We ran r2SCAN+U shifted to the HSE06 gap on YFe2CmO6 (#26) and found that its n_a(589 nm) is 2.29, its index of refraction along b at a wavelength of 589 nm is 2.32 and its refractive index along the c axis at 589 nm is 2.34.

We ran r2SCAN+rVV10 shifted to the HSE06 gap on TiO7I2 (#36) and found that its n_a(589 nm) is 2.10, its index of refraction along b at a wavelength of 589 nm is 2.19 and its refractive index along the c axis at 589 nm is 2.33.

We ran r2SCAN+U shifted to the HSE06 gap on AgV2P3O12 (#167) and found that its ordinary refractive index at 589 nm is 2.11 and its refractive index along the c axis at 589 nm is 2.36.

We ran r2SCAN+U shifted to the HSE06 gap on IrCoBiO6 (#102) and found that its ordinary refractive index at 589 nm is 2.87 and its refractive index along the c axis at 589 nm is 3.74.

When U2KCs2O7 (#63) is calculated with r2SCAN+U shifted to the HSE06 gap, the n_a(589 nm) is 2.00, the index of refraction along b at a wavelength of 589 nm is 2.02 and the refractive index along the c axis at 589 nm is 2.00.

We ran r2SCAN+rVV10 shifted to the HSE06 gap on MgBa2P2 (#36) and found that its n_a(589 nm) is 3.22, its index of refraction along b at a wavelength of 589 nm is 3.21 and its refractive index along the c axis at 589 nm is 3.46.

We ran r2SCAN+rVV10 shifted to the HSE06 gap on CuBaBSe3 (#12) and found that its refractive index at 589 nm at 13° to the c axis is 2.45, its index of refraction along b at a wavelength of 589 nm is 2.88 and its index of refraction at 14° to the a-axis for a wavelength of 589 nm is 2.86.

When barium selenite (BaSeO3) (#62) is calculated with r2SCAN shifted to the HSE06 gap, the n_a(589 nm) is 1.81, the index of refraction along b at a wavelength of 589 nm is 1.88 and the refractive index along the c axis at 589 nm is 1.86.

When SnAlSbO6 (#163) is calculated with r2SCAN shifted to the HSE06 gap, the ordinary refractive index at 589 nm is 1.96 and the refractive index along the c axis at 589 nm is 1.90.

When FeHCl4 (P21/m) is calculated with r2SCAN+U+rVV10 shifted to the HSE06 gap, the index of refraction for 589 nm light polarized perpendicular to the bc-plane is 1.77, the refractive index along the c axis at 589 nm is 1.82 and the index of refraction along b at a wavelength of 589 nm is 1.94.

When Ag3InGa2Se6 (I-4) is calculated with r2SCAN+rVV10 shifted to the HSE06 gap, the ordinary refractive index at 589 nm is 3.00 and the refractive index along the c axis at 589 nm is 2.87.

We ran r2SCAN shifted to the HSE06 gap on Ba4TiRu3O12 (R-3m) and found that its ordinary refractive index at 589 nm is 2.17 and its refractive index along the c axis at 589 nm is 3.32.

When ScVPt2Sn2 (Pmn21) is calculated with r2SCAN shifted to the HSE06 gap, the n_a(589 nm) is 3.67, the index of refraction along b at a wavelength of 589 nm is 4.23 and the refractive index along the c axis at 589 nm is 3.53.

We ran r2SCAN+rVV10 shifted to the HSE06 gap on PaBa2RbS5 (#71) and found that its n_a(589 nm) is 2.35, its index of refraction along b at a wavelength of 589 nm is 2.29 and its refractive index along the c axis at 589 nm is 2.40.

We ran r2SCAN shifted to the HSE06 gap on BeLi2Cl4 (#62) and found that its n_a(589 nm) is 1.71, its index of refraction along b at a wavelength of 589 nm is 1.71 and its refractive index along the c axis at 589 nm is 1.72.

We ran r2SCAN shifted to the HSE06 gap on PdRhGeO6 (P42nm) and found that its ordinary refractive index at 589 nm is 2.48 and its refractive index along the c axis at 589 nm is 1.75.